Compound; Symmetry; System; Theory; Remark; Result
In2AlSb3 (010); #8; 11.5 Å thick film; HSE12s+SOC; doubtful: it includes the strain energy of another functional's geometry; surface energy γ 0.3 J/m^2
Sn2Pb19S15Se6; #8; dopants far apart; GGA-PBEsol; -; pair interaction energy (negative = attractive) -0.002 eV
HfZrS2Se2; #11; sheet, 4 monolayers; HSE06+D3; doubtful: the k-points may have missed a band edge, or a crossing of bands; computed energy band gap 1.4 eV
D022 TiAl3; I4/mmm; Ag substituting for Ti, 1 in 16; r²SCAN; -; DOS within ~0.4 eV of EF 0.409 states/eV per atom
Nb4W2SiGe3; #38; -; r²SCAN; -; average distance from Ge to its 9 nearest neighbors 2.648 Å
InGaAlAs3; P3m1; Se substituting for As (next to 1 Al and 3 Ga), 1 in 12; GGA-PBEsol; -; computed occupied-unoccupied gap 0.000 eV
Ni6Zn2C; Fm-3m; (111) surface, 16.6 Å film; vdW-DF2; -; computed energy band gap 0.0 eV
BaRh2In9; #191; Hg replacing In (10-fold site), substitution level 1/18; HSE; -; substitution energy 0.1 eV